HSE06 run on Si dangling bond (backed by two O and one Si) with P in place of the Si near the interface of SiO2 on Si(001) (model 2), at a depth of 0.9 Å in amorphous SiO2 from interface 1 (remark: one site in one model; shallow levels aren't counted) finished: stable charge across the gap of Si = 0.00 e
HSE06 run on a regular Si atom (as a self-trapping site) near the interface of HfO2/nitrided SiO2 on Si(001), 1.2 Å into the amorphous SiO2 from interface 2, the first interface of SiO2 with HfO2, at a site bonded to 4 O (remark: one site in one model; shallow levels aren't counted) finished: stable charge across the gap of Si = 0.00 e
HISS run on oxygen vacancy near the interface of silicon (001) with Al2O3, lower Si(001)/Al2O3 interface (no. 2), 1.0 Å into the amorphous Al2O3, site bonded to 2 Al + 1 Si (remark: one site in one model; shallow levels aren't counted; a nearby site is lower; a lower state of another sort isn't counted) finished: stable charge across the gap of Si = 0.00 e
r2SCAN run on near-interfacial V_N (H added) in Si3N4/Si(001), at a depth of 3.7 Å in amorphous Si3N4 from interface 1 (remark: one site in one model; shallow levels aren't counted) finished: stable charge across the gap of Si = 0.00 e
HSE06 run on an N vacancy near the interface of Si2N2O on Si(001), 2.4 Å into the amorphous Si2N2O from interface 1, at a site bonded to 3 Si (remark: one site in one model; shallow levels aren't counted; the defect moves or rebonds away from this site) finished: stable charge across the gap of Si = 1 e
HSE06 run on added O atom at a regular Si-Si bond near the Si4O5N2/Si(001) interface, at a depth of 0.1 Å in amorphous Si4O5N2 from interface 2 (remark: one site in one model; shallow levels aren't counted; the defect moves or rebonds away from this site) finished: stable charge across the gap of Si = 0.00 e